formula  space group  system  theory  result
sulvanite Cu3VS4  P-43m  -  DFT-r2SCAN  shear elastic modulus 28 GPa; modulus of elasticity 70 GPa
ScVO3  Pnma  -  DFT-HSE06  ΔH_f -3.21 eV per atom
CdGa2GeAs4  I-42m  -  DFT-r2SCAN  shear elastic modulus 39 GPa; modulus of elasticity 97 GPa
NaLiB2C2  P63/mmc  carriers: holes, per-atom: 0.1  DFT-r2SCAN  r2SCAN superconducting transition temperature at a doping of 0.1 holes per atom 51.2 K; r2SCAN superconducting transition temperature from anisotropic theory with 0.1 holes per atom 97.4 K; EPC constant λ at a p-type doping level of 0.1 holes/atom (r2SCAN) 1.03; logarithmic average phonon frequency ω_log at 0.1 holes per atom in r2SCAN 58.2 meV
NiZn2  Cmcm  -  DFT-r2SCAN  net magnetization 0.00 μB/atom
Be4SiO3N2  I-4m2  -  DFT-HSE06  ΔH_f -2.21 eV per atom
KNaGa2Sb8  Pmn21  -  r²SCAN+rVV10  incompressibility 27 GPa
NaBeP  P63/mmc  -  ensemble Monte Carlo (on r²SCAN's valleys corrected by HSE06)  electron drift mobility in the field direction from Monte Carlo simulation 61 cm² V⁻¹ s⁻¹; ensemble-averaged electron energy at a field strength of 100 kV/cm 0.051 eV; electron ⟨v⟩ over the first 50 nm travelled at F = 100 kV/cm 0.45 10⁷ cm/s; drift velocity of electrons in an electric field of 100 kV/cm 0.47 10⁷ cm/s
Ni5Sb4Se  P63/mmc  -  DFT-r2SCAN  ΔH_f -0.23 eV per atom
Pb4Sn2Sb2O13 (101)  C2221  -  DFT-r2SCAN  E_surf 1.09 J/m^2
LuAgMgTe3  P63mc  temperature: 600, bands: hse06, carriers: electrons, doping: 19  AMSET without the carriers' screening of phonons (r²SCAN's bands fitted to HSE06's, with spin-orbit coupling)  n-type Seebeck coefficient S (10¹⁹ cm⁻³, 600 K, AMSET) -480 uV/K; (S²σ)_max (n-type, T = 600 K, AMSET) 20.1 μW/(cm K²); AMSET power factor at 600 K and optimal electron doping along the most favourable axis 30.0 μW/(cm K²); AMSET n-type PF_best/PF_worst at 600 K and the optimal doping for the best axis 166.2; peak n-type ZT at 600 K with an assumed lattice thermal conductivity 0.80
Mg2Al2C2S  R-3m  wavelength: 300, thickness: 2000, diameter: 50, bias: 3, gap: HSE06, bands: semilocal  a photodiode's simulation (drift-diffusion, with HSE06's gap and AMSET on r²SCAN's bands)  bandwidth (BW) as a photodiode 9.39 GHz; quantum efficiency under 300 nm illumination 100 %; bandwidth-efficiency product (BEP) 9.38 GHz; saturation photocurrent density 872.1 A/cm²
SrMg2Pd2  I4/mmm  -  DFT-r2SCAN  ΔH_f -0.58 eV per atom
K3IrB  P4/nmm  -  DFT-r2SCAN  optical transmission window width above the lowest-energy plasmon 0.00 eV; energy width of the hyperbolic regime 0.00 eV; C* value in CIELAB colour space 45; L* value 71; colour coordinate a* -10; CIE b* 43
CoTiTa2O8  C2/m  -  r²SCAN+U  density 7.36 g/cm3; energy relative to competing phases 37 meV atom⁻¹
Cs3RbPb2Ge2  C2  -  r²SCAN+rVV10  lattice thermal conductivity along the most conductive direction at 300 K (BTE, r2SCAN) 0.22 W/(m K)
W6B2Se6S9  P31m  -  r²SCAN+rVV10  cell volume per atom 19.2 A^3/atom
chalcopyrite InAlAs2  I-42d  donors: 5, acceptors: 5, bias: 0.3  HSE06 with spin-orbit coupling, on the junction's k-mesh  theoretical energy gap E_g of the crystal forming the junction (spin-orbit interaction included) 1.47 eV
KNa2Pb3Mg3In3Se12  Imma  -  r²SCAN, of the electrons alone, at long wavelengths  refractive index n 3.438; double refraction 0.314
Mn3Fe  Pmmm  (110) surface  DFT-r2SCAN  E_surf 1.77 J/m^2
Zr6Ti2Re (10-1)  C2/m  -  DFT-r2SCAN  E_surf 1.79 J/m^2
FeCo3Be4 (100)  Im-3m  -  DFT-r2SCAN  E_surf 2.24 J/m^2
Hg(IO3)2  P21/c  -  an optimally tuned hybrid (PBE-based)  tuned percentage of short-range HF exchange 24.0 %; spread Ω of the Wannier function used in the optimal tuning 1.01 Å²
KLiSi2  I41/acd  -  DFT-r2SCAN  ΔH_f -0.13 eV per atom